Calculated properties

formula & system & method & remark & result \\
\hline
unmodified (001) face of monoclinic-phase ZrO$_2$ & etch step PF3(g) → F (on 2 Zr) + PF2 (on 1 O and 1 Zr), with the surface's Zr-O parted (PF3 breaking its P-F bond), A = 1.07 nm² per surface cell & HSE06-D3(BJ)//r2SCAN+rVV10 & not checked against measurements; the surface is metastable, as it has a lower form & adsorption energy before reaction (negative if bound) -0.75 eV; reaction energy (from the separated reactants to the product) -3.21 eV \\
aminated monoclinic HfO2(001), with 3.8 bridging NH2 and 3.8 bridging OH per nm², then modified (added HF: 5.7 per nm²) & recoil ejection of F from the surface, outward normal impulse on the fluorine atom, bound to 1 surface hafnium atom and recessed 2.32 Å from the highest atom, recoil energy 8.616 eV, one trajectory in a 1.06 nm² cell at 0 K & r2SCAN molecular dynamics & the fragment may still share charge with the slab where its flight was stopped & greatest force pulling the F back 2.48 eV/Å; rise of the F at the greatest force 0.54 Å; angle of its flight from the normal (as the F comes clear) 3 degrees; kinetic energy of its lateral motion (as the F comes clear) 0.01 eV; kinetic energy of the slab (as the F comes clear) 0.55 eV; largest displacement in the slab (as the F comes clear) 0.80 Å \\
Re_2/NiAl(110) (clean surface) & minimum-energy configuration found, non-reacted with the surface & RPBE & the same calculation in r2SCAN+rVV10 missed its lab check & binding energy per atom against isolated adatoms (positive if bound) 0.80 eV; energy to detach one atom as an isolated adatom 1.60 eV; energy per atom relative to the bulk metal 2.90 eV; binding energy per atom against free atoms (positive if bound) 4.15 eV \\
Si (silicon) & Se$_{\mathrm{Si}}$–Au$_{\mathrm{Si}}$ pair, charge 0, spin 1/2, about Cs symmetry, nucleus: Si with 4 Si at 2.36 to 2.37 Å, 5.9 Å from the atom with the most spin, mean of 2 alike & DD-PBE0 on HSE06 geometries & sensitive to the k-mesh; the isotropic part lacks core polarization & isotropic ²⁹Si hyperfine coupling a -30.8 MHz; axial ²⁹Si hyperfine coupling b (A∥ = a + 2b) -4.36 MHz \\
Si vacancy defect near the (001) Si/HfO$_2$ interface & 3.0 Å into the Si from interface 2, the lower (001) face of Si against HfO2, at a site bonded to 4 Si, Fermi level at the VBM of Si, against Si & r²SCAN & one site in one model; a broken-symmetry spin state; not checked against measurements & formation energy (charge 0) 3.60 eV \\
V_C near the SiO$_2$/4H-SiC(1-100) interface & interface 1, 2.0 Å deep in SiC (4H polytype), site with Si coordination number 4 & TASK & one site in one model; the defect moves or rebonds away from this site; includes a wider rearrangement of the stack; the same calculation in HSE06 missed its lab check & effective correlation energy U (charge +1) 0.32 eV \\
SiHF adsorbed on Pt(111) & - & RPBE//rev-vdW-DF2 & the same calculation in rev-vdW-DF2 missed its lab check & formation energy (against HF(g), SiH4(g) and H2(g)) -2.49 eV \\
unsupported (100) thin film of β-phase (C2/m) Ga$_2$O$_3$ with a thickness of 6 cation layers & Sc-doped, 1 Sc for Ga per 35 Å² cell, dopants in the topmost cation plane, bare, 2 × 1 lateral supercell, indexing cell 12.2 × 3.0 × 5.8 Å & r2SCAN+rVV10 & not checked against measurements; the k-mesh can miss a band edge & ionisation energy (face near the dopants) 7.02 eV; ionisation energy (far face) 7.33 eV; electron affinity (face near the dopants) 4.05 eV; electron affinity (far face) 4.37 eV; theoretical band gap (counting any surface states) 2.96 eV \\